Simulation summary

r²SCAN gives M'-GdTaO$_{4}$ ([010], [100] shear strain component = +3%) a largest on-site spin moment of 6.928 Bohr magnetons, an energy relative to the unstrained structure of 2.582 meV/atom and a shearing stress (τ) of 2.179 GPa.

LDA gives Ga$_{2}$S$_{5}$ in C2/m an orientationally averaged effective hole mass (harmonic average) of 0.825 m_0 and a highest Γ-point phonon frequency of the simulation cell of 417.7 cm⁻¹.

HSE06 gives CdHgZn2Se4 in P3m1 (remark: without LO-TO splitting) a highest-frequency Γ mode without LO–TO splitting of 224 cm⁻¹.

r²SCAN predicts that Ta2BP in P63/mmc has a density of states within about 0.2 eV of the Fermi energy of 0.204 states/eV per atom.

r²SCAN predicts that SrMg2PtSn in Fmm2 has a lattice parameter a of 6.486 Å, a cell length b of 6.488 Å, a unit cell dimension c of 11.76 Å, a mass per unit volume of 6.039 g/cm3, a mean nearest-neighbor separation of 2.823 Å and a mean separation ⟨d⟩ between tin and its 5 closest neighbors of 2.878 Å.

LDA (VWN) predicts that YMnF$_{6}$ in Fm$\bar{3}$m has a magnetic moment of 0.50 Bohr magnetons per atom.

MACE-MPA-0 (machine-learned potential) predicts that Ti$_{2}$WNi in Fm$\bar{3}$m (remark: without LO-TO splitting) has a highest-frequency Γ mode without LO–TO splitting of 195 cm⁻¹.

SOGGA11 gives Y$_{2}$IrNi$_{3}$ in R$\bar{3}$m a density of states within about 0.2 eV of the Fermi energy of 1.002 states/eV per atom.

GW (G0W0 from r2SCAN) gives Hf$_{3}$PtS$_{7}$Te in R3m a theoretical E$_{g}$ of 1.19 eV.

HSE06 predicts that SrCdO2 in P3_121 has a theoretical lowest direct bandgap of 2.849 eV.

HSE06 gives Cd3Mg3Se5Te in P3m1 an average volume per atom of 28.8 Å³ per atom.

rVV10 predicts that ScGeTe$_{3}$ in P$\bar{3}$1m (remark: doubtful: the gap is so narrow that the bands may be inverted) has an orientationally averaged effective hole mass (harmonic average) of 0.246 m_0.

r2SCAN+D3(BJ) gives ordered Hf$_{0.5}$Zr$_{0.5}$SeTe in Cm (biaxially strained by +3% in the (100) plane) a lowest zone-center optical phonon frequency (negative if imaginary) of 58.44 cm⁻¹.

AFQMC gives RbKMgO2 in I4mm a cohesive energy (E$_{coh}$) of 3.260 eV atom⁻¹.

HSE06 gives BeCuGaS$_{3}$ in Cm a theoretical lowest direct bandgap of 2.603 eV.

GW (G0W0 from HSE06) predicts that ordered In$_{0.25}$Ga$_{0.25}$Al$_{0.5}$N in C2/m (at a pressure of 7.5 GPa) has a theoretical lowest direct bandgap of 4.024 eV.